First-principles data

When tetragonal intermetallic MnCo2Ga3 (P4/mmm) is calculated with r2SCAN, the volume is 12 Å^3/atom.

We ran PBEsol on cubic manganese silicide (Mn3Si) (Pm-3n) and found that its lowest optical phonon frequency at Γ (imaginary shown as negative) is 171.8 cm^-1.

When orthorhombic intermetallic Ni2Fe3Co2 (Imm2) is calculated with MACE-MPA-0 (machine-learned potential) (remark: without LO-TO splitting), the highest optical phonon frequency at Γ is 234 cm^-1.

When tetragonal zirconium nickel germanide (ZrNiGe) (P4/nmm) is calculated with PBEsol, the 589 nm reflectivity is 48.10 %, the refractive index at a wavelength of 589 nm is 2.899, the k at 589 nm is 2.672, the refractive index at a wavelength of 193 nm is 1.713 and the k at 193 nm is 2.194.

We ran r2SCAN on monoclinic cobalt titanium telluride (CoTi2Te4) (C2/m) and found that its formation enthalpy is -0.6 eV per atom.

When tetragonal C4H12Cl2CoN20 (P4nc) (at a pressure of 4 GPa) is calculated with HSE06, the directional harmonic mean hole mass ⟨1/mh*⟩⁻¹ is 1.130 m₀ and the largest single-site spin moment (m_max) is 0.898 μ_B.

When tetragonal Al5SiS4 (I4/m) is calculated with HSE06 (remark: doubtful: this method may have relaxed the cell to another structure than the given one), the volume is 18 Å^3/atom.

We ran PET-OMAD-S (machine-learned potential) on tetragonal intermetallic Ta4Al3 (I4/mmm) and found that its bulk modulus B0 is 149 GPa.

When orthorhombic scandium manganese copper silicide (Sc2MnCuSi4) (Amm2) is calculated with CHGNet 0.3.0 (machine-learned potential), the volume is 15 Å^3/atom.

When tetragonal Na2SiMoN4 (I-4) ((001) biaxial strain, ε = +4.5%) is calculated with AM05, the electron effective mass is 1.06 m₀.

We ran MGGAC on tetragonal intermetallic Sc2Pt11AuIn2 (I4/mmm) and found that its density of states within about 0.4 eV of the Fermi energy is 0.508 states/eV per atom.

When cubic copper hydride (CuH) (Fm-3m) is calculated with AM05 (remark: doubtful), the Poisson's ratio (Hill) is 0.345, the aggregate compressional wave velocity VP is 5.480 km s⁻¹, the polycrystalline transverse sound velocity is 2.665 km s⁻¹ and the Debye temperature ΘD from the average sound velocity is 467.1 K.

We ran HSE06+D3(BJ) on trigonal hafnium platinum vanadium sulfide (HfPtVS6) (P-31m) and found that its magnetic moment is 0.1 Bohr magnetons per atom.

We ran PBEsol on SrEuPd4Sn4 (P4mm) and found that its volume is 22 Å^3/atom.

We ran HSE06 on orthorhombic cesium aluminum telluride (CsAlTe2) (Immm) and found that its computed smallest direct gap is 2.911 eV.

We ran HSE06 on rhombohedral WV4C4O (R-3m) and found that its volume is 9 Å^3/atom.